First-principles data

r2SCAN meta-GGA gives W5MnC6 (space group P-62m) a formation enthalpy of 0.0 eV atom⁻¹.
r2SCAN meta-GGA gives Ca2LiRh2 (space group Immm) a formation enthalpy of -0.3 eV atom⁻¹.
r2SCAN+D4 predicts that Cu2HO3SSeY2 (space group R-3m) has a formation enthalpy of -2.1 eV atom⁻¹.
r2SCAN meta-GGA gives MnN (space group P-4m2) a formation enthalpy of 0.0 eV atom⁻¹.
DFT (PBEsol) gives HfZr2Ge (space group P42/n) a formation enthalpy of -0.6 eV atom⁻¹.
r2SCAN meta-GGA predicts that Be2TiN2 (space group P63/mmc) has a formation enthalpy of -1.3 eV atom⁻¹.
r2SCAN meta-GGA gives Cu2NiIn (space group Pmmn) a formation enthalpy of 0.0 eV atom⁻¹.
r2SCAN meta-GGA gives Sr2Lu4Si9CN16 (space group Cm) a formation enthalpy of -1.4 eV atom⁻¹.
r2SCAN+rVV10 predicts that GdCuHg6Zn8Se8S8 (space group Cm) has a formation enthalpy of -0.7 eV atom⁻¹.
r2SCAN meta-GGA predicts that Hf8PdSb4Te8 (space group R-3m) has a formation enthalpy of -0.7 eV atom⁻¹.
r2SCAN meta-GGA predicts that Ge2O10Ru3 (space group Cmmm) has a formation enthalpy of -1.4 eV atom⁻¹.
HSE06 hybrid DFT gives BBa3BiO3 (space group P63/mmc) a formation enthalpy of -2.4 eV atom⁻¹.
r2SCAN meta-GGA predicts that WSi2P2 (space group P63/mmc) has a formation enthalpy of -0.1 eV atom⁻¹.
r2SCAN+rVV10 gives H2RbS3 (space group C2) a formation enthalpy of -0.4 eV atom⁻¹.
r2SCAN meta-GGA gives BaRuO3 (space group P63/mmc) (no spin) a formation enthalpy of -2.0 eV atom⁻¹.
DFT (PBEsol) gives MAX-phase Hf2NSn a formation enthalpy of -1.1 eV atom⁻¹.